First-principles data

Within DFT-PBEsol, tetragonal GdCdAsO (P4/nmm) is found to have a largest on-site spin moment of 6.763 Bohr magnetons.
rhombohedral Lu4Sb2BiAs (R-3m) (R-3m-ordered, unlike-pair fraction 40%) was studied in DFT-r2SCAN, where its DOS near E_F (about ±0.4 eV) equals 0.138 states/eV per atom.
rhombohedral RuZn2Cu4 (R3m) was studied in PET-OMat-S (machine-learned potential), where its E_f equals 0.1 eV atom⁻¹.
tetragonal Pb2CdSnS4 (P4mm) (+1.5% biaxial strain parallel to (001)) was studied in DFT-PBEsol, where its E(ε) − E(0) equals 4.368 meV per atom and its average in-plane stress (tensile positive) equals 2.033 GPa.
Within DFT-PBEsol, rhombohedral Pd3Pt2Ni3 (R3m) is found to have a net spin moment of 0.5 μB per atom.
Within DFT-PBEsol, tetragonal Au9ZnGa2 (P4/mmm) is found to have an E_f of -0.1 eV atom⁻¹.
rhombohedral BaTaP2 (R-3m) was studied in PET-MAD-S 1.6 (machine-learned potential), where its C44 equals 77.27 GPa, its Poisson's ratio ν_H in the Hill approximation equals 0.237, its speed of sound (longitudinal, polycrystalline) equals 4.894 km s⁻¹, its speed of sound (shear waves, polycrystal) equals 2.873 km s⁻¹ and its θ_D from elastic constants equals 336.3 K.
Within DFT-PBEsol, rhombohedral Zr2VAl3 (R-3m) (↑↓↑↓ spin stacking of (10-11) planes) is found to have a net spin moment of 0.0 μB per atom.
Within DFT-r2SCAN, rhombohedral Pb4SnSe3Te2 (R3m) is found to have a conduction-band effective mass of 0.19 m0.
Within PET-OMat-S (machine-learned potential), orthorhombic Ti3Nb3Ir2 (Pmm2) (remark: without LO-TO splitting) is found to have an ω_max(Γ) of 331 cm^-1.
orthorhombic Sr2Fe4GeP3 (Amm2) was studied in DFT-HSE06 (remark: doubtful: it includes the strain energy of another functional's geometry), where its E_f equals -0.2 eV atom⁻¹.
Within r2SCAN+D3(BJ), cubic SiCl4 (I-43m) (at a pressure of 1.5 GPa) is found to have a V/N of 28 Å³/atom.
tetragonal HgI (I4/mmm) (-1% biaxial strain parallel to (001)) was studied in HSE06+D3, where its computed lowest direct band-gap energy E_dir equals 2.715 eV, its E(ε) − E(0) equals 0.516 meV per atom and its average in-plane stress (tensile positive) equals -0.198 GPa.
Within DFT-HSE06, tetragonal Ta3Fe2Au (P4/mmm) (lattice parameters set to Zr3Fe2Au values) (remark: doubtful: the cell isn't fully relaxed) is found to have a DOS near E_F (about ±0.2 eV) of 0.683 states/eV per atom, a spin polarisation of the electronic states near the Fermi level of -6.32 % and a largest on-site spin moment of 2.929 Bohr magnetons.
tetragonal Au2ZnSnS4 (I-42m) was studied in DFT-r2SCAN, where its E_f equals -0.3 eV atom⁻¹.
Within PET-OMAD-S (machine-learned potential), rhombohedral La4Zn3 (R-3) is found to have a compression modulus of 48 GPa.